First-principles data

[r2SCAN+rVV10 shifted to the HSE06 gap] C₁₁H₁₁N₃ [C2]: onset of direct absorption at 1 per μm = 2.85 eV, calculated onset above band gap = 0.03 eV, onset of direct absorption at 10 per μm = 2.90 eV, direct absorption at 589 nm = 0.00 per μm, efficiency of an ideal solar cell 0.5 μm thick by direct absorption = 5.6 %
[r2SCAN+U shifted to the HSE06 gap] FrMgFeF₆ [Imma]: onset of direct absorption at 1 per μm = 5.58 eV, calculated onset above band gap = 0.42 eV, onset of direct absorption at 10 per μm = 5.71 eV, direct absorption at 589 nm = 0.00 per μm, efficiency of an ideal solar cell 0.5 μm thick by direct absorption = 0.0 %
[r2SCAN+rVV10 shifted to the HSE06 gap] C₄H₂₂Cl₃O₁₀Pr [P-1] (remark: 4f levels left out): onset of direct absorption at 1 per μm = 7.06 eV, calculated onset above band gap = 0.35 eV, onset of direct absorption at 10 per μm = 7.75 eV, direct absorption at 589 nm = 0.00 per μm, efficiency of an ideal solar cell 0.5 μm thick by direct absorption = 0.0 %
[r2SCAN+rVV10 shifted to the HSE06 gap] K₃HBr₂ [P-3m1]: onset of direct absorption at 1 per μm = 5.10 eV, calculated onset above band gap = 0.50 eV, onset of direct absorption at 10 per μm = 5.22 eV, direct absorption at 589 nm = 0.00 per μm, efficiency of an ideal solar cell 0.5 μm thick by direct absorption = 0.0 %